First-principles data

Formula & Symmetry & Case & Functional & Remark & Result & lab value \\
\hline
tetragonal Cu$_2$GaMg & P4/mmm & - & AM05 & - & lowest zone-center optical phonon frequency (negative if imaginary) 90.43 cm⁻¹ & - \\
Ba2TiSnO6 & Amm2 & - & SevenNet-l3i5 (machine-learned potential) & - & ΔE$_f$ -2.65 eV/atom & - \\
trigonal Mo$_2$Zn & P$\bar{3}$m1 & - & DFT-PBEsol & - & mean atomic volume 14.8 A^3/atom & - \\
monoclinic Al$_3$InN$_4$ & Pm & +2% biaxial strain in (010), no Poisson relaxation & DFT-r2SCAN & - & nearest-neighbor distance averaged over all atoms 1.936 Å; minimum first-shell distance around N 1.860 Å; distance from N to its farthest first-shell neighbor 2.191 Å & - \\
AlCV$_2$ MAX phase & - & -3% strain along the [11$\bar{2}$0] axis, no transverse cell relaxation & DFT-HSE06 & - & lowest zone-center optical phonon frequency (negative if imaginary) 117.9 cm⁻¹ & - \\
orthorhombic CaMg$_3$O$_4$ & Pmmm & - & DFT-HSE06 & - & mean atomic volume 10.5 A^3/atom & - \\
InAl3Sb2P2 & P3m1 & +0.5% uniaxial strain along [1-100] & PET-MAD-S 1.6 (machine-learned potential) & without LO-TO splitting & highest optical phonon frequency at Γ 426 cm⁻¹ & - \\
rock-salt AlN & - & (001) in-plane biaxial strain of +0.5% & r²SCAN+D3(BJ) & - & calculated band-gap energy 5.38 eV & unstrained AlN (2H, P63mc): band gap = 6.2 eV (300 K) \\
triclinic FeO$_7$P$_2$Zn & P1 & - & DFT-HSE06 & - & ΔE$_f$ -2.13 eV/atom & - \\
InGaAl2N3Sb & Pm & on the lattice of InGaAl2N3As & DFT-r2SCAN & without LO-TO splitting & highest optical phonon frequency at Γ 648 cm⁻¹ & - \\
orthorhombic Si$_4$TaTi$_2$W & Pmm2 & - & DFT-PBEsol & without LO-TO splitting & highest optical phonon frequency at Γ 423 cm⁻¹ & - \\
cubic Cu$_4$HfPd & F$\bar{4}$3m & - & DFT (LDA) & - & density of states N(E) averaged over approximately E$_F$ ± 0.2 eV 0.436 states/eV per atom & - \\